formula; case; functional; result
non-polar orthorhombic HfO₂ (space group Pbcn) co-doped with 3.12 cat.% Sr and 6.25 cat.% Ta; zero external stress, random alloy modelled by one Hf₂₉Ta₂SrO₆₄ SQS; r²SCAN+rVV10; "effective coordination number of Ta 5.7; mean bond length of Ta 1.992 Å; effective coordination number of Hf 5.8; mean bond length of Hf 2.080 Å; effective coordination number of Sr 6.0; mean bond length of Sr 2.377 Å"
monoclinic (P21/c) HfO2 with Ca on 3.12% of the cation sites and Ta on 6.25% of the cation sites; stress-free, one quasi-random Hf29Ta2CaO64 cell; r²SCAN+rVV10; "effective coordination number of Ta 6.7; mean bond length of Ta 2.046 Å; effective coordination number of Hf 6.7; mean bond length of Hf 2.125 Å; effective coordination number of Ca 6.8; mean bond length of Ca 2.282 Å"
non-polar orthorhombic HfO₂ (space group Pbcn) co-doped with 3.12 cat.% Ba and 6.25 cat.% Ta; zero external stress, random alloy modelled by one Hf₂₉Ta₂BaO₆₄ SQS; r²SCAN+rVV10; "effective coordination number of Ta 5.9; mean bond length of Ta 2.016 Å; effective coordination number of Hf 5.8; mean bond length of Hf 2.081 Å; effective coordination number of Ba 6.7; mean bond length of Ba 2.533 Å"